First-principles data

Task: estimate the r²SCAN result for an O atom (bonded to 3 Ga; 2.58 Å from the defect) at interstitial H (charge -1; as a hydroxyl; nearest metals Zn at 2.5 Å, Ga at 2.5 Å, Zn at 2.6 Å, Ga at 2.8 Å and Ga at 3.0 Å) in amorphous gallium zinc oxide with an atomic Ga:Zn ratio of 5:1 (remark: such values missed their lab check; a learned potential made the glass; metals trap two of the electrons).
Answer: ¹⁷O C_Q 6.79 MHz and asymmetry parameter η of the electric field gradient tensor 0.18

Q: What does r²SCAN with semicore states give for an O atom (bonded to 1 Ga and 2 Zn at 1.81 to 1.94 Å) in amorphous In-Ga-Zn oxide (In:Ga:Zn = 5:1:6) (defect-free, quenched sample 6) (remark: such values missed their lab check; a learned potential made the glass)?
A: The ¹⁷O C_Q is 3.92 MHz.

Task: estimate the r²SCAN result for the Sc$_{Ga}$–Mg$_{Ga}$ complex in wurtzite GaN (charge -1, atom: Mg with 4 N at 2.03 Å, part of the defect).
Answer: net Bader charge on Mg in the ground state 1.62 e

Q: What does HSE06 ΔSCF on r²SCAN+rVV10 geometries give for a C atom (in CH3AlCl; bonded to 3 H and Al) of the adsorbed product of the step O-H* + AlMe2Cl → O-AlMeCl* + CH4 on hydroxylated monoclinic HfO2(001), with 7.6 bridging OH per nm² (coverage 0.95 per nm²) (remark: its lab check passed, but had no case like this; the product may have lower forms)?
A: The BE(C 1s) relative to E$_{vac}$ of the surface prior to adsorption (single-line experimental calibration) is 288.13 eV.

Q: What does HSE give for a vacant oxygen site near the boundary between the Al$_2$O$_3$ overlayer and indium-terminated InP(001) (1.1 Å into the amorphous Al2O3 from interface 1, the upper cation-terminated (001) face of InP against Al2O3, total charge +1, reaction: H in the O vacancy → the vacancy + H on a nearby anion) (remark: one path at one site in one model; not checked against measurements)?
A: The forward energy barrier is 0.80 eV.

Q: What does r²SCAN ΔSCF on r²SCAN+rVV10 geometries give for a C atom (in C10H28GeO2SbSi2; bonded to 2 H, O and C; one of 2 alike) of the adsorbed product of the step O-Ge(OEt)3* + Sb(SiMe3)3 → O-Ge(OEt)2(Sb(SiMe3)2)* + SiMe3(OEt) (earlier: Ge(OEt)4 binds at O-H and loses OEt as EtOH) on (101) surface of α-cristobalite SiO$_2$ with a single-silanol density of 4.9 nm⁻² (adsorbed at a surface density of 0.61 × 10¹⁴ per cm²) (remark: not checked against measurements; the product may have lower forms; less sure, as electrons probably drifted into a level that the hole pulls down)?
A: The core-level C 1s binding-energy shift (relative to C bonded to 2 H, O and C in gaseous Ge(OEt)4) is 0.09 eV and the final-state (screening) part of the C 1s shift (relative to C bonded to 2 H, O and C in gaseous Ge(OEt)4) is -0.81 eV.

Q: What does RPBE//rev-vdW-DF2 give for the reaction 5 Ni2Al3(s) + Ni(Me-amd)2(g) → 11 NiAl(s) + 4 AlN(s) + 7/2 C(s) + 9/2 CH4(g) (Me-amd: N,N'-dimethylacetamidinate) (remark: this method missed its lab check, putting depositions too far uphill)?
A: The reaction energy (electronic) is -13.15 eV, the free energy change of the reaction at 200 °C, 1 bar of each gas is -15.18 eV, the free energy change of the reaction at 300 °C, 1 bar of each gas is -15.52 eV and the free energy change of the reaction at 400 °C, 1 bar of each gas is -15.85 eV.

Task: estimate the r²SCAN on HSE06 geometries result for the H$_{i}$–W$_{Hf}$ complex in ordered Hf$_{0.5}$Zr$_{0.5}$O$_2$ (#7) (polar orthorhombic phase, Hf and Zr in alternate (001) planes, charge 0, spin 1/2, about C1 symmetry, nucleus: Zr with 7 O at 2.04 to 2.26 Å, 3.49 Å from the atom with the most spin) (remark: hardly checked against measurements for such a metal; the isotropic part lacks core polarization; in a test radical the isotropic part was over 25% off the all-electron value).
Answer: anisotropic component (A∥ − A$_{iso}$)/2 of the ⁹¹Zr hyperfine tensor 0.38 MHz